CuTiSn (P63mc)
functional: r2SCAN
remark: without LO-TO splitting
top optical phonon: 236 cm-1

Sr2CAs2ClBr (Cm), -1.5% [010] uniaxial strain
functional: r2SCAN
remark: without LO-TO splitting
top optical phonon: 1122 cm-1